According to transition-state theory on ωB97M-V//r2SCAN+rVV10, the reaction O-H* + Hf(NEtMe)4 → O-Hf(NEtMe)3* + HNEtMe (Hf(NEtMe)4 = tetrakis(ethylmethylamido)hafnium) at a full inhibitor layer of butylphosphonic acid (bound by BuPO3H2 + OH* → PC4H10O3* + H2O; 3.4 per nm²) on amorphous SiO₂ with 4.1×10¹⁴ OH/cm² (1.45 nm² cell, gas at 10 Pa) (remark: not checked against measurements; from a constrained structure, not a true saddle; one patch of a glass that a learned potential made; the slab has a lower form; with estimated vibrations) has a log10 of the rate constant of the reaction from the adsorbed state in s⁻¹ (250 °C) of -37.9. At the HSE06-D3(BJ)//r2SCAN+rVV10 level, the ligand transfer F* + Al(C2H5)3 → C2H5* + AlF(C2H5)2, which hands C2H5 to a top Zn atom (originally bonded to 4 F and 1 O) on fluorinated wurtzite ZnO(10-10), with 11.9 F per nm² (1.34 nm² cell) (remark: not checked against measurements; its electronic state is in doubt; the surface is metastable, as it has a lower form) shows a reaction energy (from the separated reactants to the adsorbed products, before desorption) of -2.22 eV and a desorption energy of the gaseous product of 1.71 eV.